compound, space group, system, theory, remark, result
trigonal Sr2SH2, "P-3m1, #164", -, WC, -, lowest photon energy hν with α ≥ 10 μm⁻¹ 3.131 eV; optical reflectance for 589 nm light 15.37 %; index of refraction at 589 nm 2.289; extinction coefficient κ (λ = 589 nm) 0.000; index of refraction at 193 nm 2.013; extinction coefficient κ (λ = 193 nm) 1.509
orthorhombic iron disilicide, -, (100) plane strained biaxially by -3%, GGA-PBEsol, doubtful: two programs disagree under PBEsol, electron effective mass 4.46 m0
CdSbO2Cl, C2/m, -, MACE-MPA-0 (machine-learned potential), -, enthalpy of formation -1.28 eV/atom
tetragonal Zn3FeY4, "P4/mmm, #123", -, GGA-PBEsol, -, magnetization M 0.12 μB/atom
cubic AlAgPdHf, "P-43m, #215", -, DFT-LDA, -, average DOS within approximately ±0.4 eV of the Fermi level 0.423 states/eV per atom
trigonal W5Ti4, "P-3m1, #164", (10-10) plane strained biaxially by -2%, PET-OMAD-S (machine-learned potential), -, mean atomic volume 15.4 Å³ per atom
tetragonal CsAuBr3 perovskite, I4/mmm, -2.4% biaxial strain in the (001) plane, MACE-MPA-0+D3(BJ) (machine-learned potential), -, mean atomic volume 33.1 Å³ per atom
orthorhombic In2ScSe4, "Imma, #74", -, SevenNet-l3i5 (machine-learned potential), -, mean atomic volume 27.9 Å³ per atom